Calculated properties

Task: estimate the HSE06 result for WRhNi2 (No. 139) (-1.5% biaxial strain in the (100) plane).
Answer: calculated bandgap energy 0.00 eV

Task: estimate the HSE06 result for AuPd4In (No. 65) (remark: doubtful: it relaxed to a cell whose proportions differ from the given one's by over 8%).
Answer: E_form -0.44 eV atom⁻¹

Q: What does HSE06 give for Sr2UCu2S5 (No. 12) (+2% uniaxial strain along [001])?
A: The maximum local spin moment is 1.876 μB.

Task: estimate the PBEsol result for ordered PbS0.25Se0.75 (No. 12).
Answer: calculated bandgap energy 0.18 eV

Task: estimate the MACE-MPA-0 (machine-learned potential) result for Ba2CoNiSb2 (No. 187).
Answer: volume 29.0 Å³/atom

Q: What does PBEsol give for In4N3P (No. 8)?
A: The E_form is 0.06 eV atom⁻¹.

Q: What does r2SCAN give for RhPtAl2 (No. 225)?
A: The E_form is -1.06 eV atom⁻¹.

Q: What does PBEsol give for NbMoNi2Co4 (No. 65)?
A: The electronic density of states near the Fermi level (within about 0.2 eV) is 0.801 states/eV per atom, the spin polarisation near the Fermi level is -19.45 % and the maximum local spin moment is 0.108 μB.

Q: What does HSE06 give for Cr2MoNb2N5 (No. 1) (remark: doubtful)?
A: The maximum local spin moment is 2.699 μB.

Task: estimate the HSE06 result for Cd2TeSO8 (No. 115).
Answer: calculated bandgap energy 3.91 eV

Q: What does HSE06 give for PbSe2 (No. 225) (remark: doubtful: it includes the strain energy of another functional's geometry)?
A: The E_form is 0.26 eV atom⁻¹.

Task: estimate the SevenNet-l3i5 (machine-learned potential) result for Mo2RhPt (No. 65).
Answer: volume 15.3 Å³/atom

Task: estimate the r2SCAN result for NpSn3 (No. 221) (+4.5% biaxial strain in the (001) plane, other dimensions held).
Answer: magnetization M 0.00 Bohr magnetons per atom

Task: estimate the HSE06 result for HgBe7S5Se3 (P3m1) (remark: doubtful: it includes the strain energy of another functional's geometry).
Answer: E_form -0.90 eV atom⁻¹

Task: estimate the r2SCAN result for ordered In0.8Ga0.2N (No. 82).
Answer: ρ_calc 6.763 g/cm³, mean nearest-neighbour distance 2.060 Å, lattice constant a 7.743 Å, cell length c 4.907 Å and average distance from the N site to its 4 nearest neighbors 2.125 Å

Q: What does BEEF-vdW give for OsIn3 (No. 136) (remark: without LO-TO splitting)?
A: The top zone-centre optical mode is 215 cm^-1.